Computed values

The reaction Sc-O + H2O → Sc-OH + H-O of one molecule with one Sc-O bond in amorphous Sc2O3 (at one 2.14 Å bond picked as typical, with the attacked Sc bonded to 6 O, and the leaving O to 4 Sc at angles of 97°, 98° and 118° to the bond, in the product) was studied in r²SCAN+rVV10 (remark: a learned potential made the glass; other bonds change too; the attacked bond doesn't fully break), where its Bader charge of the attacked Sc equals 2.05 e, its Bader charge of the leaving O equals -1.41 e, its Bader charge of the molecule's O equals -1.38 e and its Bader charge of the transferred H equals 0.63 e. the reaction CH₂C(C)O* + O* → CHC(C)O* + OH* on the Mo(111) surface was studied in harmonic transition-state theory on optB88-vdW//rev-vdW-DF2 (remark: the same calculation in rev-vdW-DF2 missed its lab check on barriers; the barrier may be too low, as DFT didn't follow the whole path), where its log10 of the forward rate constant in s⁻¹ (200 °C, per site at unit coverages) equals -0.3, its log10 of the forward rate constant in s⁻¹ (300 °C, per site at unit coverages) equals 2.0, its log10 of the forward rate constant in s⁻¹ (400 °C, per site at unit coverages) equals 3.6 and its log10 of the backward rate constant in s⁻¹ (300 °C, per site at unit coverages) equals 6.5. Within DFT-PBEsol, yttrium and fluorine co-doped monoclinic HfO₂ (P21/c) with cation-site and anion-site dopant fractions of 12.5% and 6.25% respectively (unstressed, disorder represented by a single Hf₂₈Y₄O₆₀F₄ quasirandom cell) (remark: not checked against measurements) is found to have a mean optical permittivity of 4.71. Within ωB97X-D3(BJ), gaseous Ti(CF3)(OMe)3⁺ (doublet, cation of: trimethoxo(trifluoromethyl)titanium) is found to have a zero-point energy of 3.818 eV. Within r²SCAN+rVV10 + spin-orbit coupling, CH_S in free-standing monolayer 1T-SnS₂ (remark: one charge is never the lowest in HSE06 (negative U); such values missed their lab check) is found to have a transition level above valence band (+1/0) of 0.80 eV, a transition level below conduction band (+1/0) of 1.15 eV, a transition level relative to the vacuum level (+1/0) of -6.31 eV, a transition level above valence band (0/-1) of 0.76 eV, a transition level below conduction band (0/-1) of 1.20 eV and a transition level relative to the vacuum level (0/-1) of -6.35 eV. Cr on Hf's site in monoclinic HfO2 in P21/c (charge +2, spin 1, about C1 symmetry, nucleus: O with 3 Hf at 2.17 to 2.41 Å and 1 Cr at 2.18 Å, 2.18 Å from the atom with the most spin) was studied in r²SCAN on HSE06 geometries (remark: a lower, rearranged state exists; in a test radical the isotropic part was over 25% off the all-electron value), where its isotropic ¹⁷O hyperfine coupling a equals -5.88 MHz and its axial ¹⁷O hyperfine coupling b (A∥ = a + 2b) equals -5.14 MHz. SiClCH₂CHCH₂(ads) → SiCH₂CHCH₂(ads) + Cl(ads) on Si-terminated CoSi₂(111) was studied in rev-vdW-DF2 (remark: the saddle has no imaginary mode on a rigid slab), where its Si-Cl distance in the transition state (breaking bond) equals 3.09 Å, its net Bader charge on the adsorbate in the transition state equals -0.77 e and its zero-point correction to the forward barrier equals 0.00 eV. gaseous InF3(thf) (name: trifluoro(tetrahydrofuran)indium) was studied in B2GP-PLYP-D3(BJ)//ωB97X-D3(BJ) (remark: not checked against measurements), where its vertical ionization energy equals 11.61 eV, its adiabatic ionization energy (the cation is rearranged) equals 9.64 eV, its vertical electron affinity equals 0.09 eV, its adiabatic electron affinity (the anion is in loosely held pieces) equals 1.47 eV and its anion vertical detachment energy (the anion is in loosely held pieces) equals 3.97 eV.